Simulation summary

HfTiO4 [Pc], +1.2% uniaxial strain along [010] by PBE => mean transverse strain -0.396 %
ordered In0.2Ga0.8As [R3m, rhombohedral], uniaxial [1-100] strain of +1.6% by PBE => mean transverse strain -0.350 %